First-principles data

Task: estimate the r2SCAN shifted to the HSE06 gap with spin–orbit coupling result for BaSrMgBi$_{2}$ (Cmc2$_{1}$).
Answer: static refractive index n(0) 3.43, ε$_{∞}$ 11.7, n at 589 nm 3.93, zero-frequency electronic birefringence Δn(0) 0.046, Δn(589 nm) 0.273 and lowest photon energy with direct absorption coefficient α$_{dir}$ ≥ 1 μm⁻¹ 0.60 eV

Task: estimate the r2SCAN shifted to the HSE06 gap result for Ho$_{2}$O$_{2}$(SO$_{4}$) (C2/c).
Answer: static refractive index n(0) 1.85, ε$_{∞}$ 3.42, n at 589 nm 1.87, zero-frequency electronic birefringence Δn(0) 0.052, Δn(589 nm) 0.055 and constringence 63

Q: What does r2SCAN+rVV10 shifted to the HSE06 gap give for TlCu(SO$_{4}$)(OH) (P2$_{1}$/m)?
A: The static refractive index n(0) is 1.81, the ε$_{∞}$ is 3.27, the n at 589 nm is 1.84, the zero-frequency electronic birefringence Δn(0) is 0.079, the Δn(589 nm) is 0.092 and the constringence is 38.

Task: estimate the r2SCAN+U+rVV10 shifted to the HSE06 gap result for MnH2Cl2 (C2/m).
Answer: static refractive index n(0) 1.65, ε$_{∞}$ 2.74, n at 589 nm 1.68, zero-frequency electronic birefringence Δn(0) 0.062, Δn(589 nm) 0.066 and constringence 43

Task: estimate the r2SCAN+U shifted to the HSE06 gap result for CaLa$_{2}$FeO$_{6}$ (P-1).
Answer: static refractive index n(0) 2.20, ε$_{∞}$ 4.85, n at 589 nm 2.28, zero-frequency electronic birefringence Δn(0) 0.055, Δn(589 nm) 0.058 and constringence 19

Q: What does r2SCAN shifted to the HSE06 gap give for Y$_{2}$MnO$_{2}$Se$_{2}$ (Cmc2$_{1}$)?
A: The static refractive index n(0) is 2.43, the ε$_{∞}$ is 5.92, the n at 589 nm is 2.59, the zero-frequency electronic birefringence Δn(0) is 0.127, the Δn(589 nm) is 0.198 and the lowest photon energy with direct absorption coefficient α$_{dir}$ ≥ 1 μm⁻¹ is 2.74 eV.

Q: What does r2SCAN+U+rVV10 shifted to the HSE06 gap give for C$_{3}$H$_{7}$MnNO$_{6}$ (Pna2$_{1}$)?
A: The static refractive index n(0) is 1.59, the ε$_{∞}$ is 2.53, the n at 589 nm is 1.61, the zero-frequency electronic birefringence Δn(0) is 0.014, the Δn(589 nm) is 0.015 and the constringence is 52.

Q: What does r2SCAN+U shifted to the HSE06 gap give for RbVOF$_{3}$ (Pbam)?
A: The static refractive index n(0) is 1.57, the ε$_{∞}$ is 2.48, the n at 589 nm is 1.59, the zero-frequency electronic birefringence Δn(0) is 0.157, the Δn(589 nm) is 0.169 and the constringence is 49.